Within RPBE//rev-vdW-DF2, the reaction Ir(CH2CHCHCH2)(Cp)* → Ir(cyclo[CCHCHCHCH])(CH2CHCHCH2)* + H* on Ir(211) precovered with 7.7 CO per nm² (surface cell area 1.82 nm²) (remark: the reactant is unbound in this method, so this means little) is found to have a reaction barrier measured from the adsorbed reactant of 1.30 eV.
Within RPBE//rev-vdW-DF2, the reaction MoO2(acac)2* → MoO(acac)2* + O* on Mo(110) precovered with 1.1 acac per nm² (1.75 nm² cell, acac: acetylacetonate) (remark: the program warned about an electronic state; the saddle has no imaginary mode on a rigid slab; the search may have missed a lower arrangement of the layer) is found to have a reaction barrier measured from the adsorbed reactant of 0.42 eV.
Within r²SCAN+rVV10//rev-vdW-DF2, the reaction MoH2Cp2* → MoHCp2* + H* on Si-terminated tetragonal MoSi2(112) precovered with 4.8 I per nm² (surface cell area 1.65 nm²) (remark: the same calculation in rev-vdW-DF2 missed its lab check on clean surfaces' barriers; the surface itself rearranges; the layer rearranges into a higher form than its reference, and a lower one may exist) is found to have a reaction barrier measured from the adsorbed reactant of 0.68 eV.
the reaction Rh(C2H4)2(acac)* → Rh(CH3C(O)CHC(CH2)O)(C2H4)2* + H* on Rh(211) precovered with 11.2 H per nm² (1.78 nm² cell, acac: acetylacetonate) was studied in rev-vdW-DF2 (remark: this method missed its lab check on clean surfaces' barriers), where its reaction barrier measured from the adsorbed reactant equals 0.38 eV.